DFT results

Compound  System  Functional  Remark  Result
N-Ga2Al dangling bond near the polar Al0.25Ga0.75N/Si3N4 interfaces  1.0 Å into the Al0.25Ga0.75N from interface 2, the N face, (000-1), of Al0.25Ga0.75N against Si3N4, total charge 0, reaction: N• + H2 → N-H + H  DFT (r2SCAN)  one path at one site in one model; the bonds that change differ from those named; the released atom ends up bonded, not free; an end point may not be fully relaxed; the path dips below its start; not checked against measurements  initial-state energy relative to the isolated neutral dangling bond and gas-phase H2 0.50 eV
a Ge dangling bond (backed by three Ge) near the interface of GeO2 on Ge(001) (model 2)  0.2 Å into the Ge from interface 2, total charge 0, reaction: Ge• + H2 → Ge-H + H  RPBE  one path at one site in one model; the released atom ends up bonded, not free; not checked against measurements  initial-state energy relative to the isolated neutral dangling bond and gas-phase H2 0.50 eV; ETS relative to neutral DB + H2(g) 2.15 eV; final-state energy on the reaction path, measured from the unreacted neutral dangling bond and isolated H2 0.97 eV; ΔE_rxn (separated reactants → separated products) 1.93 eV
Si₂Ge≡Si• defect at the SiO2/Si0.75Ge0.25(110) interface, Si0.75Ge0.25 pseudomorphic to Si  0.8 Å into the Si0.75Ge0.25 from interface 2, total charge 0, reaction: Si• + H2 → Si-H + H  r2SCAN+rVV10  one path at one site in one model; the released atom ends up bonded, not free; the same calculation in HSE06 missed its lab check  initial-state energy relative to the isolated neutral dangling bond and gas-phase H2 0.05 eV; ETS relative to neutral DB + H2(g) 1.02 eV; final-state energy on the reaction path, measured from the unreacted neutral dangling bond and isolated H2 0.71 eV; ΔE_rxn (separated reactants → separated products) 1.30 eV
Si DB with Si_2O backbonding near the SiO2/Si(001) interface  1.2 Å into the Si from interface 1, total charge 0, reaction: Si• + H2 → Si-H + H  DFT (r2SCAN)  one path at one site in one model; the released atom ends up bonded, not free; the same calculation in HSE06 missed its lab check  initial-state energy relative to the isolated neutral dangling bond and gas-phase H2 0.08 eV; ETS relative to neutral DB + H2(g) 0.93 eV; final-state energy on the reaction path, measured from the unreacted neutral dangling bond and isolated H2 -0.34 eV; ΔE_rxn (separated reactants → separated products) 1.02 eV